Q: What does r²SCAN give for Sn1 V6 W1 (space group Pm-3, No. 200)?
A: The volume per atom is 15 Å³ per atom.